DFT-r2SCAN predicts that La₁₂SnSi₅ (space group Immm, no. 71) has an electrons per atom (filled shells, La 5d) of 2.2, a band centre from the Fermi level (filled shells, La 5d) of -1.45 eV, an electrons per atom (filled shells, La 4f) of 0.1, a band centre from the Fermi level (filled shells, La 4f) of -1.22 eV, an electrons per atom (filled shells, Sn 5s) of 1.4 and a band centre from the Fermi level (filled shells, Sn 5s) of -6.99 eV.
DFT-r2SCAN gives Ca₃Y₃Ni₄ (space group Amm2, no. 38) an electrons per atom (filled shells, Y 4d) of 2.2, a band centre from the Fermi level (filled shells, Y 4d) of -1.82 eV, an electrons per atom (filled shells, Ni 3d) of 9.0 and a band centre from the Fermi level (filled shells, Ni 3d) of -1.68 eV.
DFT-r2SCAN gives Bi₂(SeO₄)(TeO₃)₂ (space group C2/c, no. 15) an electrons per atom (filled shells, Te 5p) of 1.9, a band centre from the valence band top (filled shells, Te 5p) of -3.78 eV, an electrons per atom (filled shells, Se 4p) of 1.4, a band centre from the valence band top (filled shells, Se 4p) of -5.56 eV, an electrons per atom (filled shells, O 2p) of 5.0 and a band centre from the valence band top (filled shells, O 2p) of -2.39 eV.
r2SCAN+rVV10 gives ordered Cs₂Te₀.₈S₀.₂ (space group I4/m, no. 87) an electrons per atom (filled shells, S 3p) of 5.4 and a band centre from the valence band top (filled shells, S 3p) of -0.30 eV.
DFT-r2SCAN gives Na₂ZnAlF₇ (space group Imma, no. 74) an electrons per atom (filled shells, Zn 3d) of 10, a band centre from the valence band top (filled shells, Zn 3d) of -2.79 eV, an electrons per atom (filled shells, Al 3p) of 0.5, a band centre from the valence band top (filled shells, Al 3p) of -4.20 eV, an electrons per atom (filled shells, F 2p) of 5.7 and a band centre from the valence band top (filled shells, F 2p) of -2.93 eV.
DFT-r2SCAN gives ordered SrMg₀.₅Zn₃.₅ (space group P-4m2, no. 115) an electrons per atom (filled shells, Zn 3d) of 10 and a band centre from the Fermi level (filled shells, Zn 3d) of -7.37 eV.
DFT-r2SCAN gives Y2Ni3Ge (space group P63/mmc) an electrons per atom (filled shells, Y 4d) of 2.3, a band centre from the Fermi level (filled shells, Y 4d) of -2.51 eV, an electrons per atom (filled shells, Ni 3d) of 8.8, a band centre from the Fermi level (filled shells, Ni 3d) of -1.94 eV, an electrons per atom (filled shells, Ge 4s) of 1.4 and a band centre from the Fermi level (filled shells, Ge 4s) of -9.39 eV.
DFT-r2SCAN gives Ra₂SrOsO₆ (space group I4/m, no. 87) an electrons per atom (filled shells, Os 5d) of 5.0, a band centre from the Fermi level (filled shells, Os 5d) of -5.33 eV, an electrons per atom (filled shells, O 2p) of 5.1 and a band centre from the Fermi level (filled shells, O 2p) of -3.37 eV.
DFT-r2SCAN predicts that Mg₃Mn₂Ga (space group Fd-3m, no. 227) has an electrons per atom (filled shells, Mn 3d) of 5.7, a band centre from the Fermi level (filled shells, Mn 3d) of -3.04 eV, an electrons per atom (filled shells, Ga 4s) of 1.5, a band centre from the Fermi level (filled shells, Ga 4s) of -6.97 eV, an electrons per atom (filled shells, Ga 4p) of 3.3 and a band centre from the Fermi level (filled shells, Ga 4p) of -3.11 eV.
r2SCAN+rVV10 gives Rb3Ho2BiS6 (space group C2/m) an electrons per atom (filled shells, Rb 4p) of 6.0, a band centre from the valence band top (filled shells, Rb 4p) of -10.31 eV, an electrons per atom (filled shells, Ho 5d) of 1.8, an electrons per atom (filled shells, Bi 6s) of 2.0, a band centre from the valence band top (filled shells, Bi 6s) of -9.35 eV and an electrons per atom (filled shells, Bi 6p) of 2.1.
DFT-r2SCAN gives α-samarium metal (space group R-3m, no. 166) an electrons per atom (filled shells, Sm 5d) of 2.2 and a band centre from the Fermi level (filled shells, Sm 5d) of -1.01 eV.
DFT-r2SCAN predicts that Mg₃Ga₃Sn (space group Cmmm, no. 65) has an electrons per atom (filled shells, Ga 4s) of 1.5, a band centre from the Fermi level (filled shells, Ga 4s) of -5.85 eV, an electrons per atom (filled shells, Ga 4p) of 2.5, a band centre from the Fermi level (filled shells, Ga 4p) of -3.22 eV, an electrons per atom (filled shells, Sn 5s) of 1.6 and a band centre from the Fermi level (filled shells, Sn 5s) of -7.35 eV.
DFT-r2SCAN gives Au₂SnSb (space group Pmmm, no. 47) an electrons per atom (filled shells, Au 5d) of 9.6, a band centre from the Fermi level (filled shells, Au 5d) of -4.88 eV, an electrons per atom (filled shells, Sn 5s) of 1.8, a band centre from the Fermi level (filled shells, Sn 5s) of -7.04 eV, an electrons per atom (filled shells, Sn 5p) of 2.5 and a band centre from the Fermi level (filled shells, Sn 5p) of -3.46 eV.
DFT-r2SCAN predicts that Y2Ni4InSn3 (space group P-4m2) has an electrons per atom (filled shells, Y 4d) of 2.1, a band centre from the Fermi level (filled shells, Y 4d) of -2.28 eV, an electrons per atom (filled shells, Ni 3d) of 9.0, a band centre from the Fermi level (filled shells, Ni 3d) of -1.75 eV, an electrons per atom (filled shells, In 5s) of 1.2 and a band centre from the Fermi level (filled shells, In 5s) of -6.12 eV.
r2SCAN+rVV10 gives RbCuPuTeSe₂ (space group P2₁/m, no. 11) an electrons per atom (filled shells, Rb 4p) of 6.0, a band centre from the Fermi level (filled shells, Rb 4p) of -11.10 eV, an electrons per atom (filled shells, Cu 3d) of 9.7, a band centre from the Fermi level (filled shells, Cu 3d) of -2.28 eV, an electrons per atom (filled shells, Pu 6d) of 2.3 and an electrons per atom (filled shells, Pu 5f) of 5.2.
DFT-r2SCAN predicts that Yb₄AmO(BO₃)₃ (space group Cm, no. 8) has an electrons per atom (filled shells, Yb 5d) of 0.9, a band centre from the Fermi level (filled shells, Yb 5d) of -6.92 eV, an electrons per atom (filled shells, Yb 4f) of 13.7, a band centre from the Fermi level (filled shells, Yb 4f) of -0.51 eV, an electrons per atom (filled shells, Am 6d) of 1.0 and a band centre from the Fermi level (filled shells, Am 6d) of -6.02 eV.